Calculated properties

When the cubic RuCo₂Al (110) surface [Fm-3m] (film thickness 8.2 Å) is calculated with GGA-PBEsol, the mean distance to the nearest neighbour is 2.446 Å, the distance between the film's outermost nuclei is 6.252 Å and the shortest distance between two atoms is 2.411 Å.